crystal; symmetry; theory; result
V2Rh3Ir3; Pm; r²SCAN; "shortest V–Ir bond length 2.65 Å; Rh–Rh nearest-neighbor distance 2.66 Å; shortest V–Rh bond length 2.66 Å"
NH4Zn(HPO4)(H2PO4); P2_1/c; r²SCAN+rVV10; "average N Bader charge -1.16 e; average H Bader charge 0.58 e; average Zn Bader charge 1.41 e; average P Bader charge 3.88 e; average O Bader charge -1.51 e"
Ba2Pd4Bi3As; P-4m2; r²SCAN+rVV10; "shortest Pd–As bond length 2.69 Å; shortest Pd–Bi bond length 2.69 Å; shortest Ba–Bi bond length 3.57 Å"
MoMnFeAl; P4mm; r²SCAN; "shortest Fe–Al bond length 2.58 Å; shortest Mo–Fe bond length 2.58 Å; shortest Mn–Al bond length 2.65 Å"
SrCu2; I4_1/amd; r²SCAN; "ε″ (interband, 3 eV) 6.8; ε″ (interband, 5 eV) 3.0"
CuMgScSe3; P2_1/m; r²SCAN; "B/G ratio 3.92; longitudinal sound velocity 4.06 km s⁻¹; shear sound velocity 1.77 km s⁻¹; average sound velocity 2.00 km s⁻¹; θD 218 K; κL,min 0.57 W m⁻¹ K⁻¹"
ScNiSi3; Cmmm; r²SCAN; E_f -0.6 eV per atom
Fe3Sb(PO4)4; Pm; r²SCAN+U; stiffness coefficient c46 0.3 GPa